r2SCAN meta-GGA gives Pd diffusing by the vacancy mechanism in divanadium nitride (V2N) (space group No. 162) (at a V lattice site with a paired V vacancy, rich limits bounded by the pure elements or by spontaneously forming vacancies, no competing compounds included) (remark: this method missed its lab check; diffusion in real samples may be far faster) a Q with thermal equilibrium vacancies (V-rich limit) of 5.05 eV and a Q with thermal equilibrium vacancies (N-rich limit) of 3.41 eV.
HSE06-D3(BJ)//r2SCAN+rVV10 with a ωB97M-V cluster correction gives the etch step (*Ge)(*Si)GeCl2 + H(g) → (*Si)GeHCl2 + *Ge• (H• breaking the Ge-Ge back bond; once the site has reacted with 1 Cl2) on Si0.5Ge0.5(100)(2×1) with two Cl per dimer (one on each atom) (at a site with one Ge that starts bonded to Cl at 2.18, Cl at 2.27, Si at 2.44 and Ge at 2.52 Å, whose 2.52 Å bond breaks, 1.22 nm² cell) (remark: not checked against measurements; includes the strain of a crowded layer; one random arrangement of the alloy) a binding energy of the reactant to the surface (negative if bound) of 0.00 eV.
rev-vdW-DF2 gives COOH adsorbed on Ru(10-15) precovered with p-cymene at 0.6 molecules per nm² (1.69 nm² cell, cymene: p-cymene) (remark: the search may have missed a lower arrangement of the layer) a shortest O–Ru bond length between adsorbate and surface of 2.12 angstrom, a shortest C–Ru bond length between adsorbate and surface of 2.05 angstrom, a length of the longest O-C bond within the adsorbed species of 1.35 angstrom and an oxygen–hydrogen bond length in the adsorbate of 0.99 angstrom.
ωB97M-V/SMD//B3LYP-D4 with no outer waters predicts that the aqueous conversion of [Co(C8H4O4)(H2O)5] (octahedral, quartet, ligand bound by 1 carboxyl O) to [Co(C8H4O4)(H2O)4] (octahedral, quartet, ligand bound by 2 carboxyl O) (balanced by liquid water; ligand, in any protonation state: phthalate) (remark: not checked against measurements) has a ΔG⦵ at 25 °C of 4.7 kJ mol⁻¹.
PBE0-D3(BJ)/SMD//B3LYP-D4 predicts that Sc-O bond breaking by OH⁻(aq) in Sc2O3 modeled as a ScCl2(H2O)-OSc(OH)2(H2O) cluster (extra explicit H2O: 3, etchant: 1 mol/L, reaction type: hydrolysis) (remark: this method missed its lab check; the metal has fewer neighbors than in many solids, so may react far more easily than its film; the metal may hold too few waters; ωB97M-V's barriers on metals are below measured ones; forms with a further bridge, which can be much lower, were left out) has an activation free energy at 25 °C (largest rise from the reactants or any earlier minimum) of 43.4 kJ mol⁻¹ and a base-10 logarithm of the per-bond Eyring rate in s⁻¹ at 25 °C and an etchant concentration of 1 mol L⁻¹ of 5.2.
r2SCAN meta-GGA gives Ga diffusing by the vacancy mechanism in ditantalum nitride (Ta2N) (space group No. 162) (replacing tantalum, with a tantalum-site vacancy as its partner) (remark: not checked against measurements; activation energies built on it missed their lab check) an in-plane migration barrier, (001) plane of 3.89 eV, an upper bound on the 3D migration barrier of 4.10 eV and a highest transition-state energy among the impurity hops, referenced to the ground-state impurity–vacancy complex of 3.46 eV.
r2SCAN ΔSCF on r2SCAN+rVV10 geometries predicts that a surface Zr atom (bonded to 6 O, and to N of the adsorbate; 1.4 Å below the adsorbate-free surface's top heavy atom; one of 2 alike) beside intact adsorbed benzotriazole on bare, unpassivated (-111) surface of the monoclinic polymorph of ZrO2 (adsorbate coverage of 0.75 per nm²) (remark: its lab check passed, but had no case like this; its calibration, in a metal, may not carry over; less sure for a transition metal in a compound) has an EB(Zr 3d5/2) (adsorbate-free surface E_vac = 0, calibrated to one experimental line) of 186.80 eV.
DD-PBE0 on HSE06 geometries predicts that a defect pair of substitutional Mg on the Al site and substitutional N on the O site (MgAl–NO) in alpha-alumina (charge +1, spin 1/2, about C1 symmetry, nucleus: Al with 5 O at 1.85 to 1.97 Å and 1 N at 1.93 Å, 1.93 Å from the atom with the most spin) (remark: the isotropic part lacks core polarization) has a ²⁷Al isotropic hyperfine coupling constant of -24.4 MHz and a ²⁷Al anisotropic hyperfine constant b (A∥ = a + 2b) of 0.97 MHz.
RPBE ΔSCF on r2SCAN+rVV10 geometries gives a surface Ni atom (bonded to 4 Si, and to O of the adsorbate; 0.1 Å above the adsorbate-free surface's top heavy atom) beside intact adsorbed Si(OEt)4 on bare, unpassivated NiSi(010) (space group No. 62, Pnma setting, b shortest) (adsorbate coverage of 0.44 per nm²) (remark: its lab check passed, but had no case like this; the thin slab distorts; the surface is metastable, as it has a lower form; its calibration, in a metal, may not carry over) a Ni 2p3/2 BE (vs. EF, one-point calibration to experiment) of 852.84 eV.
RPBE//r2SCAN+rVV10 gives the reaction 1/2 Br2(g) → Br(surface) on Br-covered Mo(211) at a coverage of 12.4 Br atoms/nm², starting from the clean surface (0.97 nm² supercell) (remark: r2SCAN+rVV10 missed its lab check; a rebuilt layer, which a real surface needn't reach; r2SCAN+rVV10's magnetism here may be an artefact) a mean ΔE_rxn from zero up to this coverage of -1.40 eV and a mean differential reaction energy over the coverage step from 8.3 per nm² to this coverage of 0.01 eV.
HSE06 hybrid DFT gives substitutional Nb on the Ga site (NbGa) in wurtzite gallium nitride (space group No. 186) (charge 0, spin 1, about C3v symmetry, nucleus: Ga with 4 N at 1.93 to 1.95 Å, 3.24 Å from the atom with the most spin, mean of 6 alike) (remark: the isotropic part lacks core polarization) a ⁶⁹Ga A-tensor eigenvalue of least magnitude of 47.7 MHz, a gallium-69 hyperfine parameter along the principal axis of second-strongest coupling of 48.2 MHz and a largest-magnitude principal value of the ⁶⁹Ga hyperfine tensor of 53.2 MHz.
r2SCAN ΔSCF on r2SCAN+rVV10 geometries gives an Al atom (in CH3Al; bonded to C, and to 3 O of the surface) of the adsorbed product of the step AlMe2* → AlMe* + Me* (earlier: AlMe3 monomer dissociates at its bond to Me) on pristine (101) facet of anatase TiO2 (adsorbate coverage of 0.86 per nm²) (remark: not checked against measurements; the product may have lower forms) a XPS chemical shift of Al 2p3/2 with respect to Al bound to 3 C in gaseous trimethylaluminium of -0.13 eV, an initial state contribution to the Al 2p3/2 XPS shift relative to Al bonded to 3 C in trimethylaluminium vapour of 1.45 eV and a final-state effect on the Al 2p3/2 core-level binding-energy shift relative to Al bonded to 3 C in gas-phase Al(CH3)3 of -1.58 eV.
HSE06 on r2SCAN geometries predicts that an O atom (bonded to 3 Ga and 1 Zn; 2.66 Å from the defect) at an O vacancy holding one H (charge +1; as H on metal; the missing O was bonded to 3 Ga; nearest metals Ga at 1.6 Å, Ga at 2.7 Å, Ga at 3.2 Å, Ga at 3.4 Å and Zn at 3.4 Å) in amorphous GaZnO_x (Ga/Zn = 2/1) (remark: such values missed their lab check; a learned potential made the glass) has a NQCC C_Q for ¹⁷O of 3.14 MHz.
r2SCAN+rVV10 predicts that a single Ta adatom on Ni(111) under 1.5% of biaxial compression (remark: this method missed its lab check on metal adatoms) has an E_ads (vs. isolated atom, negative = bound) of -6.436 eV.
rev-vdW-DF2 predicts that IrH(PF3)4(ads) → IrH(PF3)3(ads) + PF3(ads) on O-covered Ir(111), initial O coverage 5.0 atoms nm⁻² (supercell area of 1.61 nm²) (remark: this method missed its lab check on clean surfaces' barriers; any barrier to entering the layer is left out; the saddle is mainly another motion than the bond's breaking) has an ETS − E(gas-phase reactant) of 0.21 eV.
RPBE gives B segregant at the Σ11 (113)[1-10] STGB in fcc Ag (1 solute atom per 0.70 nm²) (remark: the same calculation in r2SCAN missed its lab check) a minimum segregation energy over all sites, relative to an interstitial site in bulk Ag (negative if bound) of -0.37 eV.
HSE06 hybrid DFT gives S on O's site next to a vacancy of O in wurtzite ZnO (space group P63mc) (net spin 0 μB at charge +2 and 1 μB at charge +1, in a metastable form at charge +1) (remark: one charge is never the lowest (negative U)) a (+/2+) thermodynamic transition level above the valence band edge of 1.94 eV and a (+/2+) thermodynamic transition level below the conduction band edge of 0.61 eV.
RPBE on rescaled r2SCAN geometries gives I at a vacancy trap on the Pt sublattice of platinum dialuminide (PtAl2) (space group No. 225) (iodine with 8 Al in its first coordination shell) (remark: not checked against measurements; the lowest interstitial has a host atom off its site, which may take a high barrier to reach; in the undisturbed crystal it would dissolve less, bind to vacancies much more strongly and perhaps move faster) a binding energy Eb between the vacancy and the I interstitial (zero-point vibrations omitted, positive if binding is favourable) of 2.50 eV and a vacancy trap binding energy for the iodine interstitial (attraction positive, r2SCAN ZPVE included) of 2.50 eV.
DFT (PBEsol) predicts that monolayer CuScP2Se6 with a CuInP2S6-type structure (in a form with the mobile ion in the middle plane, moved towards the phosphorus, on the polar form's lattice) (remark: not checked against measurements) has a relative energy with respect to the polar structure of -29.56 meV per 10-atom cell.
HSE06 (relaxed in HSE06) gives Cl at an interstitial site in amorphous In-Ga-Zn oxide (In:Ga:Zn = 1:4:1 at. ratio) (site where it sits as a chloride ion in charge state -1, Cl bonded to two Zn atoms at 2.24 and 2.50 Å, EF at the CBM, relative to ½Cl2) (remark: a learned potential made the glass; not checked against measurements; one site in one model) a ΔEf (charge -1) of -1.76 eV.
r2SCAN meta-GGA predicts that a Zn atom (bonded to 4 O; 3.82 Å from the defect) at an O vacancy (charge 0; the missing O was bonded to 2 In and 2 Zn; nearest metals In at 1.5 Å, In at 2.0 Å, Zn at 2.5 Å, Zn at 2.9 Å and Zn at 3.0 Å) in amorphous InZnO_x (In/Zn = 1/3) (remark: such values missed their lab check; a learned potential made the glass; includes a lasting rearrangement of the glass) has a ⁶⁷Zn NQCC (C_Q) of 14.9 MHz and a quadrupolar asymmetry of 0.38.
B3LYP-D4/C-PCM predicts that HF2⁻-induced splitting of the Zr–N bond in the oxidized zirconium nitride surface model ZrF3-NH2 under aqueous conditions (3 added explicit waters, c(etchant) = 1 mol/L, via initial addition of the new group to the metal) (remark: this method missed its lab check; the metal has fewer neighbors than in many solids, so may react far more easily than its film; the metal may hold too few waters; ωB97M-V's barriers on metals are below measured ones) has a Gibbs free energy increase at 25 °C between the two points that define the ωB97M-V barrier of 46.9 kJ mol⁻¹.
HSE06 on r2SCAN geometries predicts that an O atom (bonded to 3 Ga; 3.27 Å from the defect) at an O vacancy (charge +2; the missing O was bonded to 2 In, 1 Ga and 1 Zn; nearest metals Ga at 2.1 Å, In at 2.3 Å, Zn at 2.6 Å, In at 3.1 Å and Zn at 3.3 Å) in amorphous oxide with a metal composition of In:Ga:Zn = 1:2:1 (remark: such values missed their lab check; a learned potential made the glass) has a NQCC C_Q for ¹⁷O of 5.04 MHz.
r2SCAN meta-GGA gives cleavage fracture on (101) planes in barium titanate (BaTiO3) (space group No. 99) (tetragonal perovskite structure, fracture between layers 0.05 Å apart, O on both new surfaces) (remark: in r2SCAN the structure is unstable, or nearly so, even before it's strained; on a k-mesh that may miss the band edges) a calculated band-gap energy at an unrelaxed cleavage opening of 0.15 Å of 2.19 eV, a calculated band-gap energy at an unrelaxed cleavage opening of 0.3 Å of 2.04 eV, a calculated band-gap energy at an unrelaxed cleavage opening of 0.45 Å of 1.87 eV, a calculated band-gap energy at an unrelaxed cleavage opening of 0.6 Å of 1.68 eV, a calculated band-gap energy at an unrelaxed cleavage opening of 0.8 Å of 1.44 eV and a calculated band-gap energy at an unrelaxed cleavage opening of 1.05 Å of 1.13 eV.
detailed balance with unit sticking on r2SCAN+rVV10//rev-vdW-DF2 predicts that Al(N(CH3)2)2(Me-amd) on Al/Sc-terminated Al3Sc(111) (Me-amd: N,N'-dimethylacetamidinate) (remark: the same calculation in rev-vdW-DF2 missed its lab check on binding energies) has a log10 k_des(200 °C) in s⁻¹ of 1.3.
r2SCAN+rVV10 gives hydroxylated MgO(111), with 13.1 bridging OH per nm², after replacing 1.1 OH per nm² by F (0.92 nm² cell) a mean QTAIM (Bader) atomic charge in the starting surface, surface Mg subsequently bonded to 1 added F of 1.75 e, a Q_Bader (mean, after modification) of surface Mg bonded to 1 added F of 1.75 e, an average backbond length to O before the modification for surface Mg bound to 1 of the added F (intact backbonds only) of 2.068 angstrom and an average length of the unbroken Mg–O back bonds after surface modification, for surface Mg atoms with 1 added F attached of 2.058 angstrom.
r2SCAN meta-GGA gives a Zn atom (bonded to 4 O; 3.80 Å from the defect) at an O vacancy (charge +2; the missing O was bonded to 2 In and 1 Zn; nearest metals In at 1.7 Å, In at 2.4 Å, Zn at 2.8 Å, Ga at 3.1 Å and Zn at 3.5 Å) in amorphous oxide with a metal composition of In:Ga:Zn = 2:1:2 (remark: such values missed their lab check; a learned potential made the glass) a ⁶⁷Zn NQCC (C_Q) of -17.2 MHz and a quadrupolar asymmetry of 0.36.
r2SCAN with a full core hole gives an O atom (neighbours Ga at 1.86 Å (which has 5 O), In at 2.15 Å (6 O), In at 2.15 Å (6 O), In at 2.27 Å (6 O)) in amorphous InGaO_x (In/Ga = 3/1) (defect-free quenched configuration #6, spectral broadening 1 eV, measured ZnO peak used as the energy calibration standard) (remark: not checked against measurements; a learned potential made the glass) an absolute height of the 1st of 2 peaks in the oxygen K-edge absorption spectrum of 1.19 Mb and an O K-edge XANES peak height (absolute cross section, 2nd of 2 peaks) of 0.82 Mb.
r2SCAN+rVV10//rev-vdW-DF2 predicts that the reaction Al(N(CH3)2)(iPr-amd)* → Al(N(CH3)2)* + iPr-amd* on Al/Cu-terminated η2-CuAl(001) (axes b < c < a) (iPr-amd: N,N'-diisopropylacetamidinate) (remark: the same calculation in rev-vdW-DF2 missed its lab check; the barrier may be too low, as DFT didn't follow the whole path; DFT didn't follow the whole path) has an Ea from the adsorbed reactant of 1.12 eV.
transition-state theory on HSE06-D3(BJ) on r2SCAN+rVV10 geometries predicts that one Si atom on free-standing monolayer h-BN with a four-atom hole (one N and its three neighbours) whose 6 rim atoms each carry one H (remark: not checked against measurements; the atom probably desorbs more easily than it passes; assumes that the spin changes freely; rough, by a factor of ten or more; no tunnelling) has a log_10[k(25 °C)/s⁻¹] for crossing the sheet-penetration barrier from the site where it lands of -9.1 and a log_10[k(400 °C)/s⁻¹] for crossing the sheet-penetration barrier from the site where it lands of 2.6.
CCSD(T)//ωB97X-D3(BJ) predicts that the gas-phase proton-transfer reaction SiH3N(CH3)2 + HBr → SiH3Br + HN(CH3)2 has a reaction enthalpy ΔHr (298 K) of -35.6 kJ mol⁻¹.
DD-PBE0 on HSE06 geometries predicts that a defect pair of substitutional Ta on the Hf site and the H interstitial (Ta_Hf–H_i) in m-hafnium oxide (charge +1, spin 1/2, about C1 symmetry, nucleus: Hf with 7 O at 2.04 to 2.24 Å, 3.41 Å from the atom with the most spin) (remark: hardly checked against measurements for such a metal; this charge is never the stable one; the isotropic part lacks core polarization) has a ¹⁷⁷Hf Fermi contact hyperfine interaction of 8.84 MHz and an axial part (A∥ − A_iso)/2 of the ¹⁷⁷Hf hyperfine tensor of -0.21 MHz.